{"compound": "WReS₄", "space_group": "P-6m2, No. 187", "method": "PBE", "net magnetic moment μ [μB/atom]": 0.1}
{"compound": "double perovskite Ba₂LiOsO₆", "system": "+1.5% (111) biaxial strain, out-of-plane dimension fixed", "method": "PBEsol", "remark": "doubtful: the smearing may have much effect on the result", "net magnetic moment μ [μB/atom]": 0.0}
{"compound": "Mn6InZnN2", "space_group": "P4/mmm", "method": "LDA", "remark": "doubtful", "net magnetic moment μ [μB/atom]": 0.6}
{"compound": "LiMn₂S₄", "space_group": "Fd-3m, No. 227", "method": "AM05", "net magnetic moment μ [μB/atom]": 0.7}
{"compound": "Mn₃AsC", "space_group": "Pm-3m, No. 221", "method": "PBEsol", "remark": "not the ground state", "net magnetic moment μ [μB/atom]": 0.6}
{"compound": "Co₅Pd", "space_group": "Cm, No. 8", "system": "ferromagnetic order", "method": "LDA", "net magnetic moment μ [μB/atom]": 1.4}
{"compound": "spinel iron thiochromite", "space_group": "Fd-3m, No. 227", "system": "under 10 GPa pressure", "method": "PBE", "net magnetic moment μ [μB/atom]": 0.3, "measured": "FeCr2S4 (spinel, Fd-3m) at ambient pressure: saturation moment per atom 0.227 μB"}
{"compound": "Ba₂AuVO₆", "space_group": "I4/mmm, No. 139", "method": "PBE+U", "net magnetic moment μ [μB/atom]": 0.0}
{"compound": "WReS₃Se", "space_group": "P3m1, No. 156", "method": "r2SCAN", "net magnetic moment μ [μB/atom]": 0.1}
{"compound": "Nb₃Ni₃C", "space_group": "Fd-3m, No. 227", "method": "PBE", "net magnetic moment μ [μB/atom]": 0.0}
{"compound": "ordered MnS₀.₅Se₀.₅", "space_group": "R-3m, No. 166", "system": "AFM stacking of FM (10-10) layers", "method": "PBE", "net magnetic moment μ [μB/atom]": 0.0}
{"compound": "Cs₂Li₃CoO₄", "space_group": "Ibam, No. 72", "method": "r2SCAN", "net magnetic moment μ [μB/atom]": 0.0}
{"compound": "Ti₃VO₈", "space_group": "C222, No. 21", "system": "ε_[100] = -3%, uniaxial", "method": "PBEsol+U", "net magnetic moment μ [μB/atom]": 0.1}
{"compound": "NaLiFe2F6", "space_group": "Amm2", "system": "spins ferromagnetic", "method": "vdW-DF-cx", "net magnetic moment μ [μB/atom]": 0.8}
{"compound": "MgNi₃O₄", "space_group": "R-3m, No. 166", "system": "under 6 GPa pressure", "method": "PBEsol", "net magnetic moment μ [μB/atom]": 0.0}
{"compound": "CdMnO₂", "space_group": "R-3m, No. 166", "system": "biaxially strained by -2.4% in the (0001) plane", "method": "r2SCAN", "net magnetic moment μ [μB/atom]": 1.2}
{"compound": "Co₇PtPd₆", "space_group": "P4/mmm, No. 123", "system": "under 12 GPa pressure", "method": "PBEsol", "net magnetic moment μ [μB/atom]": 1.1}
{"compound": "ReO3-type iron trifluoride", "space_group": "Pm-3m, No. 221", "method": "r2SCAN", "net magnetic moment μ [μB/atom]": 1.2}
{"compound": "Zr₄Cr₃N₇", "space_group": "C2/m, No. 12", "system": "ε_[100] = -3%, uniaxial", "method": "PBEsol", "net magnetic moment μ [μB/atom]": 0.5}
{"compound": "CaMnBi2", "space_group": "P4/nmm", "system": "+1.2% biaxial strain in the (100) plane", "method": "LDA", "net magnetic moment μ [μB/atom]": 0.0}
{"compound": "CoCuAl", "space_group": "F-43m, No. 216", "system": "+1.5% (111) biaxial strain, out-of-plane dimension fixed", "method": "PBE", "net magnetic moment μ [μB/atom]": 0.3}
{"compound": "Co₂ZnO₃", "space_group": "C2/m, No. 12", "system": "AFM stacking of FM (010) layers", "method": "PBE", "net magnetic moment μ [μB/atom]": 0.0}
{"compound": "Be₈NiZn₄", "space_group": "I4/mmm, No. 139", "method": "PBE", "net magnetic moment μ [μB/atom]": 0.0}
{"compound": "ordered Rb₀.₅Li₀.₅Ti₂O₄", "space_group": "F-43m, No. 216", "method": "PBE", "net magnetic moment μ [μB/atom]": 0.1}